formula, symmetry, case, method, remark, result
reaction CoCp(CO)* → Co(Cp)* + CO* on Co(0001), -, -, RPBE//rev-vdW-DF2, "the saddle has no imaginary mode on a rigid slab; the barrier may be far too high, as the path may not begin at the reactant's lowest pose; an earlier saddle may be higher", Ea from the adsorbed reactant 1.36 eV
Fe on W's site beside a vacancy of S in free-standing monolayer 2H-WS2, -, -, HSE06 hybrid DFT, not checked against measurements, pair binding energy for neutral defects (positive = bound) 1.01 eV
gaseous NbH3, -, name: niobium trihydride, r2SCAN-D4//ωB97X-D3(BJ), "the singlet is spin-contaminated, so the true gap is probably about twice this; a structure keeps a stray imaginary mode", electronic energy difference (singlet minus triplet) 0.28 eV
zinc-blende GeSi, F-43m, "B on Si's site, ordered model, charge -1, no free-carrier scattering, 1e20 defects/cm³", r2SCAN + T-matrix and Boltzmann transport, "this method missed its lab check on dopants that give free carriers; the real, disordered material conducts heat much less well", average phonon-defect scattering rate at 0.5 THz due to force-constant changes only 0.00044 ns⁻¹; average phonon-defect scattering rate at 1 THz due to force-constant changes only 0.0094 ns⁻¹; average phonon-defect scattering rate at 1.5 THz due to force-constant changes only 0.071 ns⁻¹; average phonon-defect scattering rate at 2 THz due to force-constant changes only 0.42 ns⁻¹; average phonon-defect scattering rate at 3 THz due to force-constant changes only 11 ns⁻¹; average phonon-defect scattering rate at 4 THz due to force-constant changes only 29 ns⁻¹
"(Mg, Ta)-codoped w-GaN with Mg on 4.17% and Ta on 2.08% of cation sites", -, "stress-free, one quasi-random Ga45Mg2TaN48 cell", r2SCAN+rVV10, not checked against measurements, lattice constant a 3.191 Å; unit-cell dimension along the c axis 5.183 Å
the reaction Ru(CH3C(O)CHC(CH2)O)(acac)(CO)2* → Ru(acac)(CO)2* + CH3C(O)CHC(CH2)O* on Ru(0001) precovered with 15.7 Si per nm², -, "1.59 nm² cell, acac: acetylacetonate", r2SCAN+rVV10//rev-vdW-DF2, this method puts whole depositions too far uphill; an adsorbed state may be short-lived; the search may have missed a lower arrangement of the layer, reaction energy at infinite separation of the adsorbed species -2.23 eV
"a-InGaZnO4 (low density, 5.53 g/cc)", -, "H atom (neighbours Zn at 1.76 Å (which has 3 O), In at 1.94 Å (5 O); nearest O at 2.44 and 2.51 Å) at interstitial H (charge -1; as H on metal; nearest metals Zn at 1.8 Å, In at 1.9 Å, Zn at 2.5 Å, Ga at 2.8 Å and In at 3.1 Å)", r2SCAN meta-GGA, "such values missed their lab check, which had only other elements; a learned potential made the glass; usually not the lowest form at this charge", ²H NMR quadrupolar coupling parameter C_Q -0.032 MHz; quadrupolar asymmetry parameter ηQ 0.69
AlN, P63mc, "ordered alloy with Be on 1 of 8 Al sites, wurtzite structure, neutral Al7BeN8 cell of symmetry P3m1, in tension along [0001], other stresses relaxed", RPBE, not checked against measurements; earlier instabilities weren't tested; the crystal gives way abruptly, ideal tensile strength σ_ideal at the first Cauchy stress maximum 27.5 GPa; ε_eng at peak tensile stress 10.9 %
HfZrO4, Pc, "F on O's site next to a vacancy of O, polar orthorhombic phase, Hf and Zr in alternate (001) planes, charge 0, spin 1/2, on the O site with 2 Hf and 1 Zr at a mean 2.11 Å and the O site with 2 Hf and 2 Zr at a mean 2.19 Å, about C1 symmetry, nucleus: Zr with 6 O at 2.05 to 2.27 Å, 3.53 Å from the atom with the most spin", PBEsol on HSE06 geometries, not checked against measurements, quadrupole interaction constant eQV_zz/h for zirconium-91 -22.5 MHz
interfacial H in the Ir(111)/Ti-TiN(111) coincidence interface (Ti-terminated TiN), -, "one solute atom per 1.02 nm², matched at 16:13 surface cells, rotated by 13.9°, TiN strained by 0.8% and 0.8%", r2SCAN meta-GGA, "not checked against measurements; an idealized interface, with no sites tried inside the TiN; the conductor would break within itself first", surface segregation energy of an interstitial solute from bulk Ir onto the TiN fracture surface (< 0 when bound) -2.41 eV
the gas-phase dissociative ionization e⁻ + Ge(SiCl3)Cl3 → GeCl3 + SiCl3⁺ + 2 e⁻, -, -, B2GP-PLYP-D3(BJ)//ωB97X-D3(BJ), not checked against measurements, thermochemical threshold Eth(0 K) 10.82 eV
clean Mo(110) surface, -, "reaction AlMe3 → C3H8Al* + H* (by C-H scission; AlMe3 = trimethylaluminium), 1.12 nm² cell", optB88-vdW//r2SCAN+rVV10, r2SCAN+rVV10 missed its lab check on barriers; a lower path may exist, "transition-state level, with the zero of energy at the separated reactants -1.22 eV"
amorphous SiO2, -, "one H2O molecule, at one cell's lowest site, centred 1.93 Å from the nearest atom of the undisturbed glass, closest contact H to O 1.65 Å", PBE0-D3(BJ) on r2SCAN+rVV10 geometries, not checked against measurements; a learned potential made the glass, "insertion energy (from the gas phase, negative when bound) -0.43 eV"
the reaction CHCCHC* → 2 CHC* on Cu(111), -, -, rev-vdW-DF2, this method missed its lab check, Ea from the adsorbed reactant 1.03 eV
the gas-phase dissociation Nb(SiH3)F4 → NbF4 + SiH3, -, -, B2GP-PLYP-D3(BJ)//ωB97X-D3(BJ), not checked against measurements, D_0 1.84 eV
F_O in amorphous In-Ga-Zn-O (In:Ga:Zn = 1:1:2), -, "charge +1, as a fluoride ion, with F bonded to Zn at 2.01 Å, Zn at 2.02 Å, In at 2.24 Å", r2SCAN meta-GGA, a learned potential made the glass, highest harmonic vibrational frequency of the defect atoms (host fixed) 394 1/cm; AIM charge q(F) of that atom -0.79 e
amorphous In-Zn oxide (In:Zn = 1:3), -, H on metal at an O vacancy holding one H (charge +1), LAK on r2SCAN geometries, "such values missed their lab check, which had only other elements; a learned potential made the glass; some sites aren't minima in HSE06; some sites include a lasting rearrangement of the glass", "absolute ²H quadrupole coupling constant C_Q, averaged over 12 sites 0.057 MHz; ²H nuclear quadrupole coupling constant C_Q (absolute value, minimum over 12 sites) 0.036 MHz; largest ²H NMR quadrupolar coupling magnitude C_Q in a set of 12 sites 0.092 MHz; SD (1σ) of abs(C_Q) for ²H over 12 sites 0.016 MHz; size of the quadrupole coupling C_Q of ²H (mean over the 6 sites where it's bonded to 1 In and 1 Zn) 0.060 MHz; size of the quadrupole coupling C_Q of ²H (mean over the 6 sites where it's bonded to 2 Zn) 0.054 MHz"
"polar orthorhombic Hf0.5Zr0.5O2 (S.G. 29, Pca21), 3.12% O site vacancies, uncompensated", -, "stress-free, one quasi-random Hf16Zr16O62 cell, uniform polarization reversal with the polar and spacer layers swapping roles", r2SCAN+rVV10, this method missed its lab check; real films switch at far lower fields, "homogeneous-switching coercive field from the path's steepest slope, forward 15.1 MV/cm; backward intrinsic coercive field (maximum-slope estimate from the switching path) 11.3 MV/cm"
clean (100) surface of TiN, -, "recoil ejection of N from the surface, kick 25° from the outward normal at a random open azimuth to the N atom, which has 5 N-Ti bonds to the surface and is outermost, 0.71 nm² cell at 0 K, one trajectory after a recoil of 11.89 eV", r2SCAN molecular dynamics, -, height gained by the nitrogen atom after 53.1 fs 3.51 Å; height gained by the nitrogen atom after 69.18 fs 4.05 Å
t-phase (P42/nmc) ZrO2 with Sc dopants on 6.25% of cation sites and both compensating (1.56%) and uncompensated (3.12%) vacancies on the O sublattice, -, "stress-free, one quasi-random Zr30Sc2O61 cell", HSE06 hybrid DFT, not checked against measurements, ε∞ (mean) 5.01
Σ19 (331)[1-10] symmetric tilt grain boundary in diamond-cubic C, -, -, r2SCAN meta-GGA, not checked against measurements, work of separation 7.89 J m-2
gas-phase dipolar dissociation e⁻ + Ir(NH3) → NH3⁺ + Ir⁻ + e⁻, -, -, r2SCAN-D4//ωB97X-D3(BJ), not checked against measurements, thermochemical threshold Eth(0 K) 9.37 eV
Ni2SbTe2, "P6_3/mmc, no. 194", r2SCAN structure, r2SCAN with spin–orbit coupling, "without dispersion, so weakly bound layers or chains may lie too far apart", "resistivity–mean free path product for transport along a, constant-λ approximation 17.1 ×10⁻¹⁶ Ω m²; (ρ₀λ)_c, constant mean free path 70.9 ×10⁻¹⁶ Ω m²; resistivity-mean free path product ρλ in the constant-λ approximation (from the orientationally averaged conductivity) 22.9 ×10⁻¹⁶ Ω m²"
"Si(111), with one H on each top Si atom", -, "etch step (*Si)3SiH + CF2(g) → (*Si)2SiH-CF2-*Si (CF2 inserting into the Si-Si back bond), 1.15 nm² cell", transition-state theory on HSE06-D3(BJ)//r2SCAN+rVV10, r2SCAN+rVV10 missed its lab check on barriers, "base-10 logarithm of the forward rate per unoccupied site in s⁻¹, from the gas at 1 Torr, 25 °C -9.6; base-10 logarithm of the forward rate per unoccupied site in s⁻¹, from the gas at 1 Torr, 250 °C -5.1; base-10 logarithm of the forward rate per unoccupied site in s⁻¹, from the gas at 1 Torr, 600 °C -2.5; log10 of the surface reaction rate constant in s⁻¹ at 25 °C, from the adsorbed state -1.2"
NaCl-type GaN with Lu substituting 16.7% of the cations, -, "stress-free, one quasi-random Ga40Lu8N48 cell", r2SCAN+rVV10, -, effective CN of Ga 5.8; average bond length of Ga 2.128 Å; effective CN of Lu 5.9; average bond length of Lu 2.256 Å; effective CN of N 5.8; average bond length of N 2.144 Å
"(Ca, Hf)-codoped w-GaN with Ca on 12.5% and Hf on 12.5% of cation sites", -, "stress-free, one quasi-random Ga36Ca6Hf6N48 cell, uniform polarization reversal through the layered hexagonal structure", DFT (PBEsol), the same calculation in r2SCAN+rVV10 missed its lab check; real films switch at far lower fields, "homogeneous-switching coercive field from the path's steepest slope, forward 22.7 MV/cm; backward intrinsic coercive field (maximum-slope estimate from the switching path) 22.9 MV/cm"
complexation equilibrium [Ba(H2O)9]²⁺ + C2O4²⁻ ⇌ [Ba(C2O4)(H2O)8] + H2O in water, -, "ligand, in any protonation state: oxalate", LC-ωPBE-D3(BJ)/SMD//B3LYP-D4 with no outer waters, the same calculation in ωB97M-V/SMD missed its lab check; the method's mean absolute error on like measurements is 8.8 log units, log stability constant (log₁₀ K) at 25 °C 3.0
cleavage of the Si–O bond by aqueous OH⁻ in the SiF3-OSi(OH)3 cluster model of SiO2, -, "3 further explicit waters, etchant at 1 mol/L, associative path", DLPNO-CCSD(T)/CBS//B3LYP-D4 plus ωB97M-V/SMD solvation, this method missed its lab check, "Gibbs free energy barrier at 25 °C (largest rise from the reactants or any preceding minimum) 84.6 kJ/mol; log₁₀(k_TST/s⁻¹) per bond (25 °C, [etchant] = 1 M) -2.0"
rupture of the silicon–oxygen bond of the low-k organosilicate model compound Si(CH3)(OH)2-OSi(OH)3 by the combined action of HF and H3O⁺ in an aqueous medium, -, "3 further explicit waters, etchant at 1 mol/L, its parts already together, associative path", ωB97M-V/SMD//B3LYP-D4, this method missed its lab check, "electronic energy change on forming the reactant complex from the isolated reactants -57.7 kJ/mol; electronic energy ΔE of transition state 1 (2 hydrogen transfers and Si–F bond formation) referenced to the free reactants -20.9 kJ/mol; electronic energy ΔE of the first intermediate (an adduct) with the separated reactants as zero -60.8 kJ/mol; electronic energy of the hydrogen-transfer transition state (TS2) referenced to the infinitely separated reactants -21.3 kJ/mol; electronic energy ΔE of intermediate 2 (adduct) referenced to the free reactants -27.0 kJ/mol; relative electronic energy of TS3 (H transfer, separated reactants set to zero) -23.7 kJ/mol"
CsCl-type NiAl, -, substitutional Ta on the Ni site (Ta_Ni), RPBE, not checked against measurements, "diagonal component of the isotropic elastic dipole tensor, P11 = P22 = P33 (positive for lattice expansion) 11.7 eV"
Ge-O bond breaking by F⁻(aq) in GeO2 modeled as a Ge(OGeH3)(OH)2-OGeH3 cluster, -, "3 further explicit waters, etchant at 1 mol/L, associative path", PBE0-D3(BJ)/SMD//B3LYP-D4, this method missed its lab check; the change with temperature is unreliable, "log₁₀(k_TST/s⁻¹) per bond (80 °C, [etchant] = 1 M) 0.6"
wurtzite-type AlN with erbium substituted on 8.33% of the cation sites, -, "stress-free, one quasi-random Al44Er4N48 cell", r2SCAN+rVV10, -, static relative permittivity εr normal to c at constant strain 8.32; clamped static relative permittivity along the c axis 10.09